SevenNet-l3i5 (machine-learned potential) gives a neutral vacancy on the Ge sublattice (V_Ge) in GeSiO4 (Cmmm) (24-atom supercell at +2% (001) epitaxial strain ({001} in tetragonal indexing), pure-element chemical potentials) a defect formation energy of 10.70 eV.
DFT (r2SCAN) gives MgZnO2(010) surface (C2/m) (slab thickness = 6.0 Å) a mean distance to the nearest neighbour of 1.987 Å, a distance between the film's outermost nuclei of 4.691 Å and a shortest distance between two atoms of 1.959 Å.
DFT (LDA) predicts that a neutral Mo vacancy in a sheet of MoTe2 (36-atom cell) has a work function of 4.73 eV.
hybrid DFT (HSE06) gives Nb3VC2(11-20) surface (P3m1) (slab thickness = 6.2 Å) (remark: doubtful: the step to a band edge, which was taken from another method's bands, may not hold here) a calculated smallest direct gap of 0.351 eV.
DFT (PBEsol) gives RhCuAl4(100) surface (I422) (slab thickness = 5.9 Å) (remark: doubtful) a density of states within about 0.2 eV of the Fermi level of 0.433 states/eV per atom.
DFT (PBEsol) gives PtNiGe2(010) surface (Pmc21) (slab thickness = 11.9 Å) a density of states within about 0.2 eV of the Fermi level of 0.541 states/eV per atom.
MACE-MPA-0 (machine-learned potential) gives cubic PbZrO3 (Pm-3m) a highest zone-centre vibration of the computed cell of 792.5 cm⁻¹.
vdW-DF-C09 gives a neutral vacancy on the Cs sublattice (V_Cs) (site 2 of 2) in Cs3P2Cl9 (P-3m1) (28-site supercell, all Δμ = 0 relative to the elemental phases) (remark: doubtful: it includes the strain energy of another functional's geometry) a defect formation energy of 5.56 eV.
DFT (PBEsol) gives CoF2 (P42/mnm) a calculated gap between filled and empty levels of 0.049 eV.
DFT (PBEsol) gives Cd on the In site (Cd_In) (site 3 of 3) in In3AlPAs3 (P3m1) (substitution level 1/12) a lattice constant a of 4.172 Å, a lattice constant c of 13.83 Å, a mean distance from the doped site to its 4 nearest neighbours of 2.556 Å and a change in volume per atom of -0.267 %.
DFT (PBEsol) predicts that H4Pb2CuO4Br2 (P4mm) has a net moment of 0.08 μB/atom.
rSCAN predicts that vacancy-ordered double perovskite Rb2SnBr6(111) surface (slab thickness = 18.4 Å) (remark: doubtful: it includes the strain energy of another functional's geometry) has a surface energy of 0.07 J/m2.
r2SCAN+rVV10 gives Ta substituting for W (next to 4 Se, 2 Te and 2 W) in W3MoSe4Te4 (Pm) (1 in 6) a substitution energy of -0.84 eV.
DFT (LDA) predicts that TiTaVC3 (I4mm) has a density of states within about 0.4 eV of the Fermi level of 0.437 states/eV per atom.
r2SCAN+D3(BJ) predicts that zinc-blende AlP (F-43m) has a highest zone-centre vibration of the computed cell of 446.9 cm⁻¹.
DFT (PBE) gives a (100) thin film of ZrO2 (~9 Å thick, outermost Zr replaced by Hf) an electron affinity of 2.02 eV.
DFT (PBE) gives VCrH(010) surface (Cm) (slab thickness = 7.2 Å) (remark: doubtful) a distance between the film's outermost nuclei of 5.641 Å and a shortest distance between two atoms of 1.774 Å.
DFT (PBE) gives PtCoOSe(11-20) surface (R3m) (slab thickness = 4.7 Å) a work function of 5.02 eV.
revPBE+D3 gives Zn2PI(11-20) surface (P3m1) (slab thickness = 4.0 Å) an ionization energy of 5.69 eV.
DFT (PBEsol) predicts that Au on the Ni site (Au_Ni) in NiAl (R-3m) (biaxial ε∥ = +1.6% in (0001) ({111} in cubic indices), 1/16 substitution) (remark: doubtful: it includes the strain energy of another functional's geometry) has a substitution energy of 0.18 eV.
DFT (PBE) predicts that a (001) thin film of NiO (~8 Å thick, outermost Ni replaced by Mg) has a calculated band gap of 0.00 eV.
HSEsol gives an atomically thin sheet of Ti2STe2Se (remark: doubtful: it includes the strain energy of another functional's geometry) an energy of mixing from Ti2SSe3 and Ti2STe3 as such sheets of -10.43 meV/atom.
DFT (r2SCAN) gives a neutral vacancy on the C sublattice (V_C) in CaCN2 (R-3m) (52 atoms/cell) a net spin moment of the cell of 2 μB and a largest spin moment on one atom of 0.355 μB.
DFT (r2SCAN) gives Hf substituting for Zr in ZrRuP (Pnma) (25% Hf) a density of states within about 0.4 eV of the Fermi level of 0.508 states/eV per atom.
PBE+D3(BJ) predicts that In4Se3S (C2/m) has an energy of formation of -0.51 eV/atom.
DFT (LDA) predicts that HfZrP2I2 (Pm) has a calculated band gap of 1.28 eV.
DFT (LDA) predicts that Pb2SSe(100) surface (P4/nmm) (slab thickness = 6.4 Å) has an electron affinity of 4.22 eV.
DFT (r2SCAN) predicts that NiPd3GeSi3 (Pm) has a calculated band gap of 0.00 eV.
MACE-MPA-0 (machine-learned potential) gives Cd5Se4Te (I-4m2) an elastic constant C44 of 19.47 GPa.
DFT (r2SCAN) predicts that TaNbN (P4/nmm) has a density of states within about 0.2 eV of the Fermi level of 0.549 states/eV per atom.
DFT (PBE) gives W9Ga2Si16 (P1) (middle pair) (remark: doubtful) an interaction energy of the pair (negative for attraction) of 0.147 eV.
DFT (PBEsol) gives TiAlGa2O6 (R3) a volume of 9.7 Å³/atom.